DFT results

DFT-r2SCAN gives CuTiS$_{2}$ [R3m, No. 160] (remark: the magnetic order is undecided) a net magnetic moment of 0.1 μB per atom.